Calculated properties

At the HSE level, a Hf–N defect pair (Hf_Y–N_O) in cubic Y2O3 [No. 206] (charge -1, spin 1/2, on the Y site with 6 O at a mean 2.28 Å, about C1 symmetry, nucleus: O with 4 Y at 2.22 to 2.29 Å, 4.16 Å from the atom with the most spin) shows an oxygen-17 hyperfine interaction tensor eigenvalue closest to zero of -12.5 MHz, an oxygen-17 hyperfine interaction tensor eigenvalue with the middle absolute value of -13.0 MHz, a ¹⁷O principal hyperfine coupling constant (largest in magnitude) of -23.1 MHz and a core spin-polarisation contribution to A_iso(¹⁷O) of 2.11 MHz.

According to BEEF-vdW on rev-vdW-DF2 geometries, an ordered monolayer of the sulfonic acid C4H10O3S (R-SO3H → RSO3* + ½ H2, R = butyl) on bare (111)-oriented platinum surface (areal density 5 nm⁻², 1-molecule supercell) (remark: this kind of calculation missed its lab check; such changes were mostly too negative; includes a rearrangement of the surface) has a Φ_coated − Φ_uncoated of -2.27 eV.

According to r²SCAN+rVV10 on rev-vdW-DF2 geometries, an ordered monolayer of the alkene C14H28 (Si-H* + R-CH=CH2 → Si-CH2CH2R*, R = dodecyl) on Si(110):H (1 H per topmost Si) (areal density 4.79 nm⁻², 2-molecule supercell) (remark: not checked against measurements) has a per-molecule reaction energy ΔEr (from the uncoated surface and gaseous reactant, ΔEr < 0 favorable) of -2.36 eV.

At the r²SCAN level, a N–P defect pair (N_O–P_Si) in zircon (ZrSiO4) (most stable configuration of each charge state) (remark: the supercell may bias an open shell's anisotropy; not checked against measurements) shows a minimum eigenvalue of the elastic dipole tensor P(q = +1), electron chemical potential at the VBM (positive for a defect that expands the host) of -2.4 eV, an intermediate principal double-force moment of the defect (elastic dipole, positive = expansive), charge +1, Fermi level at the top of the valence band of 0.2 eV and a largest elastic dipole eigenvalue at charge +1, Fermi energy at the valence-band maximum (positive if the lattice expands) of 3.1 eV.

At the r²SCAN ΔSCF on r²SCAN+rVV10 geometries level, a C atom (in C7H12HfNO; bonded to 3 H and N; one of 2 alike) of the adsorbed product of the step O-Hf(C5H5)(NMe2)2* + H2O → O-Hf(C5H5)(NMe2)(OH)* + HNMe2 (earlier: HfCp(NMe2)3 binds at O-H and loses NMe2 as HNMe2) on hydroxylated (001) face of monoclinic-phase ZrO2 bearing 7.5 bridging OH groups per square nanometer (θ = 0.93 nm⁻²) (remark: its lab check passed, but had no case like this; the product may have lower forms) shows a C 1s binding energy (referenced to the vacuum level of the adsorbate-free surface, calibrated to one measured line) of 290.27 eV.

At the r²SCAN on r²SCAN+rVV10 geometries level, a C atom (in C5H7O2, which has no bond to the surface; bonded to 3 H and C; one of 2 alike) of reacted acetylacetone (enol) (split into C5H7O2 (with no bond to the surface) and H (on N)) on β-Si3N4(10-10) with 4.5 NH2 and 4.5 NH per nm² (coverage 0.76 per nm²) (remark: other products may be lower) shows a Bader charge on C in the ground state of -0.05 e, an atoms-in-molecules (AIM) charge on C with the core vacancy present and its charge counted of -1.14 e, an adsorbate Bader electron gain in the core-hole state (overstates charge transfer) of 0.08 and a full span of initial-state C 1s XPS shifts within the set of like atoms (highest − lowest) of 0.07 eV.

According to PBE0-D3(BJ)/SMD//B3LYP-D4, the aqueous cleavage of the Ge-Ge bond of GeH2(GeH3)-GeH3 (a cluster model of germanium) by HF2⁻ (no further explicit waters, etchant at 1 mol/L, direct path with no adduct) (remark: this method missed its lab check; the change with temperature is unreliable; with so few waters the barrier may be far off; ωB97M-V's barriers for Ge and SiGe are far above those from measured etch rates) has a log10 of the Eyring rate constant per bond (s⁻¹) at 80 °C and 1 M etchant of -8.1.

At the PBE0-D3(BJ)//ωB97X-D3(BJ) (ωB97X-V for some structures) level, the product complex of the gas-phase ligand exchange NiCl2 + Al(N(CH3)2)3 → Ni(N(CH3)2)Cl + Al(N(CH3)2)2Cl (triplet state) (remark: not checked against measurements) shows a H_rel (298 K, separated reactants as zero) of -244.7 kJ/mol.

At the LAK on r²SCAN geometries level, a Ga atom (with a share of the trapped electrons; neighbours O at 1.88, 1.91 and 1.94 Å; nearest metal Ga at 2.76 Å; 1.49 Å from the defect) at an O vacancy with one H 2.4 Å away (charge -1; as H on metal; the missing O was bonded to 3 Ga; the metals nearest to the vacant site are Ga at 1.5 Å, Ga at 1.7 Å, Ga at 2.1 Å, Ga at 3.1 Å and Zn at 3.4 Å) in amorphous gallium zinc oxide with an atomic Ga:Zn ratio of 5:1 (remark: such values missed their lab check; a learned potential made the glass; metals trap two of the electrons) shows a C_Q(⁷¹Ga) of -16.9 MHz and an electric-field-gradient (EFG) asymmetry η of 0.81.

At the harmonic transition-state theory on r²SCAN+rVV10//rev-vdW-DF2 level, SiHCl3* → SiCl3* + H* over Ni/Si-terminated NiSi(111) carrying 1.9 dmap/nm² (1.54 nm² cell, dmap: 1-dimethylamino-2-propoxide) (remark: the same calculation in rev-vdW-DF2 missed its lab check on clean surfaces' barriers; the layer has a lower arrangement that the search missed; the barrier may be too low, as DFT didn't follow the whole path; may be too fast, as any rise to the separated fragments isn't counted) shows a log10 of the forward rate coefficient in s⁻¹ at 200 °C of 9.1, a log10 of the forward rate coefficient in s⁻¹ at 300 °C of 9.7, a log10 of the forward rate coefficient in s⁻¹ at 400 °C of 10.2 and a log10 of the reactive sticking coefficient at 300 °C, neglecting site blocking by the layer of -3.0.

At the optB86b-vdW on r²SCAN geometries level, Ir incorporated on the Ru sublattice (Ir_Ru) in Al1 Ru1 [No. 221] (remark: not checked against measurements) shows a dissolution energy of Ir with elemental bulk Ir and Ru as reference states of -0.86 eV.

At the r²SCAN level, Al at an interstitial site (Al_i) in Ni3 Si1 [No. 221] (remark: not checked against measurements; a lower, disordered structure isn't counted; it pushes an atom of Ni off its site) shows a dissolution energy of Al, referenced to bulk Al of 3.01 eV.

At the r²SCAN+rVV10 level, the band of the bend of CH bonded to two C and two Mo (mixed with the bend of CH bonded to two C and Mo; the 2nd highest in wavenumber of 5 such; 2 modes per cell) at the reacting site after the step C5H5* → C5H4* + H* (earlier: Cp is adsorbed alone) on Mo(110) with no preadsorbed species (slab model with a cell area of 1.1 nm²) (remark: such values missed their lab check in r2SCAN+rVV10; the product may have lower forms) shows an ω_harm (intensity-weighted mean) of 1054 cm⁻¹.

According to r²SCAN+rVV10, the etch step *GaBr2 + HBr(g) → *GaBr2-Br + H (on 1 As), where Br is shared with In (HBr splitting its H-Br bond; once the site has reacted with 2 HBr) on uncovered In0.5Ga0.5As (110) crystal face (lateral cell size: 1.46 nm²) (remark: not checked against measurements; the alloy is an ordered stand-in) has an adsorption energy ΔE_ads of the unreacted species (more negative = more strongly bound) of -0.46 eV and an E(product) − E(separated reactants) of -0.88 eV.

At the PBEsol on r²SCAN geometries level, Co diffusion by exchange with a vacancy in Ir1 Si1 [No. 62] (Ir-substitutional, in a pair with V_Ir, axes chosen so that c > a > b) (remark: not checked against measurements) shows an Eb(solute–vacancy), with Eb > 0 for attraction of 0.04 eV.

According to rev-vdW-DF2, the reaction Si3H8* → SiH3SiH2* + SiH3* on Si-terminated tetragonal MoSi2(112) precovered with 3.6 (Cp) per nm² (1.65 nm² cell) (remark: this method missed its lab check on clean surfaces' barriers; the layer rearranges into a higher form than its reference, and a lower one may exist; the barrier may be too high, as the path starts above the reactants' lowest state; the search may have missed a lower arrangement of the layer) has an Ea,rev (from separately adsorbed products) of 1.53 eV.